Na2SnSeTe (space group P21/m)
functional: DFT-PBEsol
computed bandgap: 0.78 eV

carbon dioxide (space group No. 60)
functional: hybrid DFT (HSE06)
computed bandgap: 8.47 eV

Zr$_{2}$WReS$_{8}$ (space group No. 25)
functional: hybrid DFT (HSE06)
computed bandgap: 0.00 eV

double perovskite La$_{2}$FeCoO$_{6}$ (space group No. 148), uniaxial strain ε = -1.5% along [0001]
functional: B3PW91
computed bandgap: 3.02 eV

Sc$_{2}$CrAg (space group No. 123)
functional: vdW-DF-cx
computed bandgap: 0.00 eV

Hf$_{2}$Ni$_{2}$SiGe$_{3}$ (space group No. 38)
functional: r²SCAN+rVV10
computed bandgap: 0.00 eV

BaAl$_{2}$ZrO$_{6}$ (space group No. 14), under biaxial strain of +2.4% in the (001) plane
functional: HSE06@PBE
computed bandgap: 5.73 eV

Sr$_{3}$RuFe$_{2}$O$_{9}$ (space group No. 164), under biaxial strain of +1% in the (11$\bar{2}$0) plane
functional: DFT-PBEsol
computed bandgap: 0.00 eV

Pb$_{4}$CdS$_{4}$Te (space group No. 87)
functional: SG4
computed bandgap: 0.49 eV

Mo2Co3Pt2Ni (space group I-4m2)
functional: DFT (r2SCAN)
computed bandgap: 0.00 eV

ordered Sr$_{0.5}$Ca$_{0.5}$O (space group No. 164)
functional: DFT-PBEsol
computed bandgap: 2.97 eV

Ag$_{2}$CuAsS$_{4}$ (space group No. 40)
functional: DFT (r2SCAN)
computed bandgap: 0.00 eV

C$_{28}$H$_{24}$N$_{2}$O$_{4}$S$_{4}$ (space group No. 2), at 0.5 gigapascals
functional: HSE06+D3(BJ)
computed bandgap: 1.84 eV

CsCrSb$_{2}$S$_{7}$ (space group No. 5), parallel (FM) spin order
functional: SCAN0
remark: doubtful: the step to a band edge, which was taken from another method's bands, may not hold here
computed bandgap: 3.04 eV

Ru4CuGa5 (space group P4/mmm)
functional: hybrid DFT (HSE06)
computed bandgap: 0.00 eV

Ta2VSiC4 (space group P3m1), on the lattice of Ta2NbSiC4
functional: DFT-PBEsol
computed bandgap: 0.00 eV

CrTi$_{2}$NbN$_{4}$ (space group No. 119)
functional: hybrid DFT (HSE06)
computed bandgap: 0.00 eV

PdPtZnTe6 (space group P312)
functional: BLYP
computed bandgap: 0.00 eV

NaAgMnTe2 (space group Cm)
functional: hybrid DFT (HSE06)
computed bandgap: 1.79 eV

CaAgSb (space group No. 187)
functional: vdW-DF3-opt2
computed bandgap: 0.00 eV

KAg$_{2}$SbCl$_{6}$ (space group No. 146)
functional: TASK
computed bandgap: 4.01 eV

ordered TaSe$_{0.75}$S$_{1.25}$ (space group No. 8), ordered, space group Cm, 58% unlike pairs
functional: HISS+SOC
computed bandgap: 0.00 eV

PbFI, two-dimensional structure
functional: evGW0@r²SCAN
computed bandgap: 4.19 eV

Co$_{2}$Cu$_{3}$Al$_{3}$ (space group No. 47)
functional: hybrid DFT (HSE06)
computed bandgap: 0.00 eV

lithium hexafluorohafnate (space group No. 162), at 3 gigapascals
functional: DFT (r2SCAN)
computed bandgap: 8.33 eV

C12H10Cl2ZnN2O4 (space group P-1)
functional: GW (G0W0 from r²SCAN)
computed bandgap: 5.16 eV

Ca$_{2}$TiO$_{3}$F$_{2}$ (space group No. 129)
functional: hybrid DFT (HSE06)
computed bandgap: 4.03 eV

PuIn$_{2}$ (space group No. 65), (100)-plane biaxial strain: +2.25%, cell clamped out of plane
functional: DFT-PBEsol
remark: not the ground state
computed bandgap: 0.00 eV

B$_{5}$SbAs$_{4}$ (space group No. 160)
functional: hybrid DFT (HSE06)
computed bandgap: 1.28 eV

RuO4 (space group I-42m)
functional: sX-LDA
computed bandgap: 3.27 eV

Rh3IrAl4 (space group P4/mmm), -1% biaxial strain in the (110) plane
functional: DFT (LDA)
computed bandgap: 0.00 eV

Mo$_{3}$Ru$_{4}$Co (space group No. 35)
functional: hybrid DFT (HSE06)
computed bandgap: 0.00 eV